An O atom (bonded to 2 Ga and 1 Zn at 1.83 to 2.09 Å) in amorphous InGaZnO4 of low density (5.53 g/cm³) (defect-free, quenched sample 3) was studied in HSE06 on r²SCAN geometries (remark: such values missed their lab check; a learned potential made the glass), where its quadrupole coupling C_Q of ¹⁷O equals 4.23 MHz.

Within transition-state theory on r²SCAN+rVV10, the reaction HfCpCl3 → C5H4Cl3Hf* + H* (by C-H scission; HfCpCl3 = trichloro(cyclopentadienyl)hafnium) at a full inhibitor layer of acetic acid (bound by AcOH → C2H3O2* + ½ H2; 7.6 per nm²) on clean (0001) surface of ruthenium (10 Pa gas pressure, 1.57 nm² cell) (remark: not checked against measurements; a surface atom is drawn up, over an unknown barrier; from a constrained structure, not a true saddle; the inhibitors move aside, over an unknown barrier; with estimated vibrations) is found to have a log10 of the prefactor of the reaction from the adsorbed state in s⁻¹ (250 °C) of 12.0 and a log10 of the rate constant of the reaction from the adsorbed state in s⁻¹ (250 °C) of -49.3.

LiGe in I4_1/amd, tetragonal (cell and coordinates from the r²SCAN meta-GGA) was studied in HSE06 + Boltzmann transport with a constant mean free path (remark: the same calculation in r2SCAN missed its lab check), where its ordinary weak-field Hall coefficient at 295 K (negative if electron-like) (field along a) equals 7.05 ×10⁻¹⁰ m³/C, its ordinary weak-field Hall coefficient at 295 K (negative if electron-like) (field along c) equals 1.39 ×10⁻¹⁰ m³/C and its ordinary weak-field Hall coefficient at 295 K (negative if electron-like) (averaged over directions) equals 5.16 ×10⁻¹⁰ m³/C.

Within transition-state theory on rev-vdW-DF2//r²SCAN+rVV10, (cyclopentadienyl)trimethoxohafnium adsorbed on a full inhibitor layer of acetylacetone (enol) (bound by Hacac + NH2* → C5H7O2* + NH3; 3.4 per nm²) on a-Si3N4 with an areal density of 4.3 per nm² for NH2 and 4.3 per nm² for NH (supercell area of 1.16 nm²) (remark: not checked against measurements; one patch of a glass that a learned potential made; the slab has a lower form; with estimated vibrations) is found to have a Arrhenius activation energy of molecular desorption (250 °C) of 0.67 eV, a log10 of the rate constant of molecular desorption in s⁻¹ (150 °C) of 10.3, a log10 of the rate constant of molecular desorption in s⁻¹ (250 °C) of 11.9 and a log10 of the rate constant of molecular desorption in s⁻¹ (350 °C) of 12.9.

Within r2SCAN meta-GGA, an O atom (of a hydroxyl; neighbours Zn at 2.08 Å (which has 5 O), In at 2.27 Å (6 O), In at 2.31 Å (4 O); H at 0.976 Å; 0.98 Å from the defect) at interstitial H (charge -1; as a hydroxyl; nearest metals Zn at 2.3 Å, In at 2.4 Å, In at 2.7 Å, In at 2.8 Å and In at 3.0 Å) in a-InGaZnO (In:Ga:Zn = 3:1:2) (remark: such values missed their lab check; a learned potential made the glass; metals trap two of the electrons, and in HSE06 such forms are almost never as stable as charge +1; includes a lasting rearrangement of the glass) is found to have a quadrupole coupling C_Q of ¹⁷O of -5.91 MHz and a field-gradient asymmetry η of 0.27.

Within r²SCAN+rVV10//rev-vdW-DF2, the reaction Ta(N(CH3)2)3(NH)* + H* → Ta(N(CH3)2)2(NH)* + HN(CH3)2* on N-terminated ε-TaN(10-11) (remark: this method puts whole depositions too far uphill) is found to have a reaction energy (each species adsorbed separately) of -0.01 eV.

Within harmonic transition-state theory on RPBE//rev-vdW-DF2, Nb adatom formation via Nb(N(CH3)2)* → Nb* + N(CH3)2* on the Si-terminated (10-12) face of NbSi2 (remark: the surface itself rearranges) is found to have a log10 of the backward rate constant in s⁻¹ (300 °C, per site at unit coverages) of 7.8.

the pre-reaction adduct for gas-phase formation of HfCl3 and SiCl(NH2)3 from HfCl4 and Si(NH2)3 (doublet; second reactant: a molecular model of a K centre, which is a threefold Si with an unpaired electron; surface modeled: silicon nitride) was studied in ωB97X-D3(BJ), where its entropy at 298 K and 1 bar relative to the separated reactants equals -181.4 J/(mol K), its Hf-N distance (shorter additional bond between the two reactants) equals 2.38 Å, its Hf-N Mayer bond order (shorter additional bond between the two reactants) equals 0.42, its Hf-N distance (longer additional bond between the two reactants) equals 2.39 Å, its Hf-N Mayer bond order (longer additional bond between the two reactants) equals 0.41 and its total Hirshfeld charge on the first reactant's atoms equals -0.41 e.

Within r²SCAN+rVV10, a free-standing α-Al2O3(10-10) thin film (corundum, R-3c, 12 cation layers) (HF adsorbed on both surfaces at 6 per 62 Å² each, indexed to lattice parameters 4.8, 4.8 and 13.0 Å) (remark: not checked against measurements) is found to have a mean bond length of F bound to 1 cation (at the surface) of 1.71 Å, a mean Bader charge of F bound to 1 cation (at the surface) of -0.85 e, a mean bond length of F bound to 2 cations (at the surface) of 1.81 Å, a mean Bader charge of F bound to 2 cations (at the surface) of -0.88 e, a mean bond length of F bound to 3 cations (at the surface) of 1.97 Å and a mean Bader charge of F bound to 3 cations (at the surface) of -0.90 e.

Within HSE06 ΔSCF on r²SCAN+rVV10 geometries, a C atom (in C4H11N2, which has no bond to the surface; bonded to 2 N and C) of reacted N,N'-dimethylacetamidine (turned into C4H11N2 (with H from the slab, with no bond to the surface)) on (101)-oriented α-cristobalite SiO2 with a single-silanol surface concentration of 4.9 × 10¹⁴ cm⁻² (at a coverage of 0.61/nm²) (remark: its lab check passed, but had no case like this; other products may be lower; less sure, as electrons probably drifted into a level that the hole pulls down) is found to have a core-level C 1s binding energy (from the vacuum level of the adsorbate-free surface, calibrated to one measured line) of 294.07 eV.

the gas-phase dissociation HCOOMe → O2CH + CH3 (parent molecule: methyl formate) was studied in ωB97M-V//ωB97X-D3(BJ) (remark: not checked against measurements), where its bond dissociation energy at 0 K equals 3.87 eV.

Within r²SCAN-D4//ωB97X-D3(BJ), the reaction Ru(CO)4(PH3)(g) + e⁻ → Ru(CO)3(PH3)⁻(g) + CO⁺(g) + e⁻ (remark: not checked against measurements) is found to have a thermochemical threshold energy at 0 K of 13.74 eV.

Within r2SCAN meta-GGA, a Ga atom (neighbours O at 1.83, 1.83 and 1.88 Å; H at 1.56 Å; nearest metal Zn at 2.88 Å; 1.56 Å from the defect) at an O vacancy holding one H (charge 0; as H on metal; the missing O was bonded to 2 Ga and 1 Zn; nearest metals Ga at 1.7 Å, Zn at 1.9 Å, Ga at 1.9 Å, Ga at 2.9 Å and Zn at 3.5 Å) in a-InGaZnO (In:Ga:Zn = 1:3:2) (remark: a learned potential made the glass; this form is never the stable one in HSE06) is found to have a net s spin on the atom (in its PAW sphere) of 0.025 electrons, a net p spin on the atom (in its PAW sphere) of 0.028 electrons and a net d spin on the atom (in its PAW sphere) of 0.006 electrons.

Within rev-vdW-DF2, the bond scission step SiIOC(CH3)(CHC(CH3)(O))* → SiOC(CH3)(CHC(CH3)(O))* + I* on the Ru/Si termination of CsCl-type RuSi(110) (remark: not checked against measurements) is found to have a reaction energy (each species adsorbed separately) of -0.03 eV.

the gas-phase ion-pair formation e⁻ + Fe(CO)3(SMe2) → Fe(CO)3⁻ + Me2S⁺ + e⁻ was studied in PBE0-D3(BJ)//ωB97X-D3(BJ) (remark: not checked against measurements; a ground state's spin is unsure), where its thermochemical threshold energy at 0 K equals 8.14 eV.

bcc Mo(211) roughened by a two-layer-high mound of about one monolayer of its own atoms (A = 146 Å² per surface cell) was studied in LAK + Boltzmann transport (remark: the same calculation in r2SCAN missed its lab check), where its diffuseness 1 - p of electron scattering (share of drift momentum lost, 0 if specular) equals 0.787, its added resistivity times thickness per surface of a thick film (averaged over current directions) equals 9.34 μΩ cm nm, its added resistivity times thickness per surface of a thick film (current along [1-1-1]) equals 8.18 μΩ cm nm and its added resistivity times thickness per surface of a thick film (current along [01-1]) equals 10.49 μΩ cm nm.